DFT results

4H-SiC, C_i, in its lowest form at each charge by DD-r2SCAN (remark: the spin is unsure; not checked against measurements) → donor level (0/+1) above Ev 1.55 eV, pressure coefficient of ε(+1/0) − EV 9 meV/GPa, pressure coefficient of EC − ε(+1/0) -6 meV/GPa
MgO [Fm-3m, cubic], As_i by G0W0@r2SCAN + r2SCAN relaxation energies (remark: a lower state may be missing; an unsure finite-size correction; the host's gap may be too narrow; not converged with the cell's size; not checked against measurements) → transition level (+1/+3) above Ev 4.06 eV